Computed values

Q: What does transition-state theory on PBEsol with r2SCAN+rVV10's prefactor give for one adsorbed Sb atom on an Mo(211) substrate (remark: the same calculation in r2SCAN+rVV10 missed its lab check on barriers; the prefactor is assumed, and may be tenfold off)?
A: The rate per path of exchange with a surface atom (25 °C) is 1.3e-16 s⁻¹, the rate per path of exchange with a surface atom (100 °C) is 5.7e-11 s⁻¹, the rate per path of exchange with a surface atom (250 °C) is 0.00016 s⁻¹ and the rate per path of exchange with a surface atom (400 °C) is 0.60 s⁻¹.

Q: What does r2SCAN+rVV10 give for the etch step SOCl2(g) → Cl (on 4 Sr) + SOCl (on 1 O and 3 Sr), with the surface's Ti-O, Sr-O, Sr-O and Sr-O parted (SOCl2 breaking its S-Cl bond) on bare (001) face of tetragonal-phase SrTiO₃, terminated by a SrO plane (1.21 nm² slab cell) (remark: not checked against measurements; a higher saddle may lie on the way; a lower path may exist; the path starts from an adduct; the saddle covers only a later part of the step; the saddle may be that of another motion)?
A: The activation barrier (from the start of the path) is 0.21 eV, the transition-state energy (relative to the separated reactants) is -3.97 eV and the overall barrier (largest rise from any state to a later one) is 0.21 eV.

Q: What does RPBE//rev-vdW-DF2 give for NH₃ on O/Rh(111) at an O precoverage of 11.9 atoms/nm² (slab cell with a surface area of 1.01 nm²) (remark: the same calculation in rev-vdW-DF2 missed its lab check on clean surfaces)?
A: The adsorption energy (negative if bound) is -0.85 eV and the change in adsorption energy from the clean surface (positive if weaker) is -0.26 eV.

Task: estimate the HSE06 on r2SCAN+rVV10 geometries result for zinc blende GaN with Zn on 37.5% of the cation sites and W on 12.5% of the cation sites (stress-free, one quasi-random Ga24Zn18W6N48 cell) (remark: not checked against measurements; a structure has almost no gap, so the k-mesh may be too coarse).
Answer: energy relative to the wurtzite phase -54.1 meV per formula unit

Q: What does binary-encounter-Bethe (BEB) theory on G0W0 levels//ωB97X-D3(BJ) give for gaseous BS (name: boron monosulfide) (remark: not checked against measurements)?
A: The electron energy at the peak of the ionization cross section is 61 eV.

Task: estimate the DFT-r2SCAN result for a Zn atom (bonded to 4 O at 1.90 to 2.12 Å) in amorphous In-Ga-Zn-O (In:Ga:Zn = 5:1:6) (non-defective cell, melt-quench realization 6) (remark: such values missed their lab check; a learned potential made the glass).
Answer: quadrupole coupling C_Q of ⁶⁷Zn 28.1 MHz and field-gradient asymmetry η 0.56

Task: estimate the binary-encounter-Bethe (BEB) theory on G0W0 levels//ωB97X-D3(BJ) result for gaseous 2-C4F6 (name: hexafluoro-2-butyne) (remark: not checked against measurements).
Answer: electron energy at the peak of the ionization cross section 112 eV

Task: estimate the HSE06 on r2SCAN geometries result for a Zn atom (bonded to 4 O at 1.94 to 2.08 Å) in amorphous In-Ga-Zn oxide (In:Ga:Zn = 5:1:3) (defect-free, quenched sample 5) (remark: such values missed their lab check; a learned potential made the glass).
Answer: quadrupole coupling C_Q of ⁶⁷Zn 40.7 MHz

Q: What does DD-PBE0 on HSE06 geometries give for Zn on Al's site next to a vacancy of Al in wurtzite AlN in P63mc (charge -1, spin 3/2, about Cs symmetry, nucleus: Al with 4 N at 1.84 to 1.89 Å, 1.84 Å from the atom with the most spin, mean of 2 alike)?
A: The quadrupole coupling eQVzz/h of ²⁷Al is -4.23 MHz and the net spin on the atom (in its Voronoi cell) is 0.004 electrons.

Task: estimate the PBEsol ΔSCF on r2SCAN geometries result for the Ge(Si)-Cuᵢ complex in α-quartz silicon dioxide (charge +1, atom: Cu with 2 O at 1.92 Å, part of the defect) (remark: such values missed their lab check, which had only other elements).
Answer: core-level Cu 2p binding-energy shift (relative to interstitial Cu at charge +1) -0.12 eV

Q: What does r2SCAN with HSE06 band edges give for I(As) in InAl₃As₄ in P-43m, cubic (ordered phase of the alloy, optimal growth conditions for incorporation, chemical potentials of -1.06 eV (I) and -0.76 eV (As) relative to their elemental references) (remark: not converged with the cell's size; not checked against measurements)?
A: The formation energy with Fermi level at valence band top (charge +2) is 0.07 eV, the formation energy with Fermi level at valence band top (charge +1) is 1.73 eV, the formation energy with Fermi level at valence band top (charge 0) is 3.42 eV and the formation energy with Fermi level in mid gap is 2.22 eV.

Q: What does rev-vdW-DF2 give for *(CH₃)₃CNH₂ → *CH₃C(CH₂)(CH₃)NH₂ + *H on NH*-precovered Ir(111), 7.8 NH* nm⁻² (slab cell with a surface area of 1.03 nm²) (remark: this method missed its lab check on clean surfaces' barriers; the layer has a lower arrangement that the search missed; the barrier may be too high, as the path starts above the reactants' lowest state; the layer rearranges into a higher form than its reference, and a lower one may exist; it binds differently on the clean surface)?
A: The energy of the transition state less that on the clean surface, both relative to the gas is 1.94 eV.

Q: What does TASK give for an O vacancy near the interface of monoclinic ZrO₂(001) on amorphous SiO₂ (4.6 Å from interface 2 in a-SiO₂, coordinated by 2 Si) (remark: one site in one model; shallow levels aren't counted)?
A: The stable charge with the Fermi level at the VBM of monoclinic ZrO2 is 2 e and the stable charge with the Fermi level at the CBM of monoclinic ZrO2 is 0.00 e.

Task: estimate the r2SCAN on HSE06 geometries result for Ni(Ge) in argutite (germanium oxide) (charge -2, spin 1, about D2h symmetry, nucleus: Ge with 6 O at 1.80 to 1.93 Å, 3.43 Å from the atom with the most spin, mean of 4 alike) (remark: the isotropic part lacks core polarization).
Answer: isotropic ⁷³Ge hyperfine coupling a -3.41 MHz and axial ⁷³Ge hyperfine coupling b (A∥ = a + 2b) -0.11 MHz

Q: What does HISS give for a P vacancy near the Al₂O₃/In-terminated InP(001) interface (8.0 Å into the InP from interface 1, the upper cation-terminated (001) face of InP against Al₂O₃, site bonded to 4 In) (remark: one site in one model; the same calculation in HSE06 missed its lab check)?
A: The transition level above valence band of InP (+1/-1) is 1.31 eV.

Task: estimate the DFT-r2SCAN result for an In atom (bonded to 6 O; 3.50 Å from the defect) at an O vacancy holding one H (charge +1; as H on metal; the missing O was bonded to 3 In and 1 Zn; nearest metals In at 2.1 Å, In at 2.2 Å, Zn at 2.6 Å, In at 2.7 Å and Zn at 2.9 Å) in amorphous In-Ga-Zn-O (In:Ga:Zn = 3:1:1) (remark: such values missed their lab check, which had only other elements; a learned potential made the glass).
Answer: quadrupole coupling C_Q of ¹¹⁵In -121 MHz and field-gradient asymmetry η 0.61